Simulation summary

compound	symmetry	theory	heat of formation [eV atom⁻¹]
LaPtGe	Imm2	r2SCAN	-1.2